First-principles data

Crystal & Space group & Theory & Average Bader volume per Mg atom [Å^3] & Average Bader volume per La atom [Å^3] & Average Bader volume per Te atom [Å^3] \\
\hline
La2MgTe4 & I-42d & r²SCAN+rVV10 & 7.8 & 23.0 & 41.5 \\